Li-Cd compound LiCd3 (P6_3/mmc), (10-10)-oriented surface; r2SCAN; adsorption energy of H by r2SCAN: 0.19 eV; adsorption energy of S by r2SCAN: -1.26 eV; adsorption energy of H less that of S by r2SCAN: 1.44 eV
magnesium titanium nitride (MgTi3N4) (Cmmm); r2SCAN; adsorption energy of H by r2SCAN: 0.24 eV
Zr4AlSnC2 (P-6m2), (0001) surface; r2SCAN; adsorption energy of H by r2SCAN: -1.55 eV
Sr2Cu(PO4)2 (C2/m), (001) surface; r2SCAN; adsorption energy of H by r2SCAN: 0.24 eV; adsorption energy of S by r2SCAN: 1.73 eV; adsorption energy of H less that of S by r2SCAN: -1.49 eV
Fe-Co-Ga compound Fe2Co3Ga (P-3m1), (10-12)-oriented surface; r2SCAN; adsorption energy of H by r2SCAN: -0.73 eV; adsorption energy of N by r2SCAN: -0.66 eV; adsorption energy of H less that of N by r2SCAN: -0.067 eV
Cu4O(AsO4)2 (P-1), (001) surface, slab: large; r2SCAN; adsorption energy of H by r2SCAN: -1.27 eV
Nd-Ni-Al compound NdNiAl (P-62m); r2SCAN; adsorption energy of H by r2SCAN: -0.89 eV; adsorption energy of CH3 by r2SCAN: 0.05 eV; adsorption energy of H less that of CH3 by r2SCAN: -0.94 eV
Sr-Rh compound Sr2Rh (P-3m1), (0001)-oriented surface; r2SCAN; adsorption energy of H by r2SCAN: -0.793 eV; adsorption energy of CO by r2SCAN: -1.89 eV; adsorption energy of H less that of CO by r2SCAN: 1.10 eV
Zr-Pd-In compound Zr8Pd3In (P4/mmm), (0 0 1)-oriented surface; r2SCAN; adsorption energy of H by r2SCAN: -0.89 eV; adsorption energy of OOH by r2SCAN: 2.939 eV; adsorption energy of H less that of OOH by r2SCAN: -3.83 eV
Co-Ir compound Co4Ir3 (Immm), (0 1 5)-oriented surface; r2SCAN; adsorption energy of H by r2SCAN: -0.624 eV
zirconium tantalum germanide (Zr4TaGe4) (P4_1), (1 1 0)-oriented surface; r2SCAN; adsorption energy of H by r2SCAN: -1.41 eV; adsorption energy of OH by r2SCAN: -2.777 eV; adsorption energy of H less that of OH by r2SCAN: 1.37 eV
Ta-Ga compound Ta6Ga5 (P6_3/mmc), (10-11)-oriented surface; r2SCAN; adsorption energy of H by r2SCAN: -1.11 eV
HfGa2 (I41/amd), (116) surface; r2SCAN; adsorption energy of H by r2SCAN: -0.57 eV; adsorption energy of N by r2SCAN: -1.59 eV; adsorption energy of H less that of N by r2SCAN: 1.02 eV
yttrium hafnium nitride (YHfN2) (R-3m), (10-14)-oriented surface; r2SCAN; adsorption energy of H by r2SCAN: -0.36 eV
tetragonal yttrium disilicide (1 0 5) surface; r2SCAN; adsorption energy of H by r2SCAN: 0.156 eV; adsorption energy of CO by r2SCAN: -0.73 eV; adsorption energy of H less that of CO by r2SCAN: 0.88 eV
Sc6Se5S (C2/m); r2SCAN; adsorption energy of H by r2SCAN: -0.06 eV
Sc5Te8 (C2/m), (11-1) surface; r2SCAN; adsorption energy of H by r2SCAN: -0.11 eV; adsorption energy of NH2 by r2SCAN: -0.13 eV; adsorption energy of H less that of NH2 by r2SCAN: 0.02 eV
copper iron selenide (Cu3FeSe4) (P-43m), (1 1 1)-oriented surface; r2SCAN; adsorption energy of H by r2SCAN: -0.009 eV
Er-Os compound Er2Os (Pnma); r2SCAN; adsorption energy of H by r2SCAN: -0.895 eV
LaSnBi (Cmcm); r2SCAN; adsorption energy of H by r2SCAN: -0.38 eV
Sr-Ag-In compound SrAg4In8 (I4/mmm), (1 0 0)-oriented surface; r2SCAN; adsorption energy of H by r2SCAN: -0.088 eV; adsorption energy of CO by r2SCAN: -0.46 eV; adsorption energy of H less that of CO by r2SCAN: 0.37 eV
Cu3AsSe4 (1 0 2) surface (I-42m); r2SCAN; adsorption energy of H by r2SCAN: -0.306 eV
Fe-Pd compound FePd7 (Fm-3m), (1 1 1)-oriented surface, slab: large; r2SCAN; adsorption energy of H by r2SCAN: -0.62 eV; adsorption energy of CO by r2SCAN: -1.923 eV; adsorption energy of H less that of CO by r2SCAN: 1.30 eV
nickel zirconium germanide (Ni2ZrGe) (P6_3/mmc), (10-12)-oriented surface; r2SCAN; adsorption energy of H by r2SCAN: -0.883 eV; adsorption energy of CO by r2SCAN: -2.32 eV; adsorption energy of H less that of CO by r2SCAN: 1.44 eV
γ-brass Ag5Cd8 (1 1 0) surface; r2SCAN; adsorption energy of H by r2SCAN: 0.19 eV; adsorption energy of S by r2SCAN: -1.09 eV; adsorption energy of H less that of S by r2SCAN: 1.28 eV
nickel (Ni) (Fm-3m), (1 1 1)-oriented surface; r2SCAN; adsorption energy of H by r2SCAN: -0.51 eV; adsorption energy of O by r2SCAN: 0.04 eV; adsorption energy of H less that of O by r2SCAN: -0.54 eV
Fe2MoAl (Fm-3m), (110) surface; r2SCAN; adsorption energy of H by r2SCAN: -0.81 eV; adsorption energy of OH by r2SCAN: -1.013 eV; adsorption energy of H less that of OH by r2SCAN: 0.20 eV
yttrium nickel germanide (YNiGe2) (Cmcm), (1 3 1)-oriented surface; r2SCAN; adsorption energy of H by r2SCAN: -0.222 eV; adsorption energy of CO by r2SCAN: -1.76 eV; adsorption energy of H less that of CO by r2SCAN: 1.53 eV
chromium aluminum carbide (Cr3AlC2) (P6_3/mmc), (10-10)-oriented surface; r2SCAN; adsorption energy of H by r2SCAN: -0.55 eV
Nd-Ir compound Nd3Ir (Pnma), (0 1 0)-oriented surface; r2SCAN; adsorption energy of H by r2SCAN: -1.02 eV; adsorption energy of CO by r2SCAN: -2.365 eV; adsorption energy of H less that of CO by r2SCAN: 1.34 eV
nickel palladium silicide (Ni7PdSi8) (P-1), (-1 1 1)-oriented surface; r2SCAN; adsorption energy of H by r2SCAN: -0.632 eV; adsorption energy of CO by r2SCAN: -1.47 eV; adsorption energy of H less that of CO by r2SCAN: 0.84 eV
cerium tungsten carbide (Ce2WC2) (P4_2/mnm), (0 0 1)-oriented surface; r2SCAN; adsorption energy of H by r2SCAN: -0.63 eV